When Rh3MgLa2Si4 (space group P-4m2, tetragonal) is calculated with r2SCAN, the quadrupole coupling size (Mg) is 0.476 MHz and the highest NQR line (Mg) is 0.143 MHz.

When Lu6IrO12 (space group R-3) is calculated with r2SCAN, the largest spin moment within a sphere is 1.20 μB.

When Cu4LaSr2O8 (space group Cmmm, orthorhombic) is calculated with r2SCAN, the mean Bader charge (Sr) is 1.63 e, the mean Bader charge (La) is 2.09 e, the mean Bader charge (Cu) is 1.11 e and the mean Bader charge (O) is -1.22 e.

We ran r2SCAN on Al6Ni5Co (space group Cmmm, orthorhombic) and found that its mean Bader basin volume (Co) is 18.1 Å³, its mean Bader basin volume (Ni) is 17.7 Å³ and its mean Bader basin volume (Al) is 5.7 Å³.

We ran r²SCAN+rVV10 on Tl5AtCl4 (space group C2/m, monoclinic) and found that its mean Bader basin volume (Tl) is 31.6 Å³, its mean Bader basin volume (At) is 50.8 Å³ and its mean Bader basin volume (Cl) is 31.5 Å³.

When In4MnCdSe8 (space group P-4, tetragonal) is calculated with r²SCAN+rVV10, the electron mass (in the ab plane) is 0.17 m_e and the electron mass (along c) is 0.20 m_e.

When ScMg2Ga3 (space group P4/mmm) is calculated with r2SCAN, the electrons per atom (filled shells, Sc 3d) is 1.9, the band centre from the Fermi level (filled shells, Sc 3d) is -1.92 eV, the electrons per atom (filled shells, Ga 4s) is 1.4, the band centre from the Fermi level (filled shells, Ga 4s) is -6.31 eV, the electrons per atom (filled shells, Ga 4p) is 2.7 and the band centre from the Fermi level (filled shells, Ga 4p) is -2.99 eV.

When Ti2IrZn2 (space group Cmmm) is calculated with r2SCAN, the volume is 15 Å³/atom.

We ran HSE06 on MgCo3P4O14 (space group P2_1/c, monoclinic) and found that its sizes of the largest moments within atomic spheres (Co) is 2.63 μB.

When TiZrGe (space group P4/nmm, tetragonal) is calculated with r2SCAN, the formation energy is -0.8 eV/atom.

We ran r2SCAN on CaYMg2 (space group P4/mmm) and found that its nearest neighbours (Ca–Mg) is 3.36 Å and its nearest neighbours (Y–Mg) is 3.36 Å.

We ran r2SCAN on CuZnF6 (space group R-3) and found that its permittivity at 633 nm (ε1) is 1.9 and its permittivity at 633 nm (ε2) is 9.3.

We ran r²SCAN+rVV10 on Rb2MgU2Te6 (space group C2/m) and found that its mean Bader charge (Rb) is 0.80 e, its mean Bader charge (Mg) is 1.65 e, its mean Bader charge (U) is 1.77 e and its mean Bader charge (Te) is -1.13 e.

We ran r2SCAN on Ni12Mg2P7 (space group P-3, trigonal) and found that its interband ε2 (3 eV) is 11 and its interband ε2 (5 eV) is 6.9.

We ran r2SCAN on AlAg4Sc5 (space group P4/mmm, tetragonal) and found that its shear modulus is 36.3 GPa, its Young's modulus is 95.8 GPa, its Poisson ratio is 0.32, its density is 5.72 g/cm³, its hydrostatic bulk modulus is 87.6 GPa and its universal anisotropy index is 1.4.

When Al3Ag (space group P-1, triclinic) is calculated with r2SCAN, the nearest neighbours (Ag–Al) is 2.77 Å and the nearest neighbours (Al–Al) is 2.79 Å.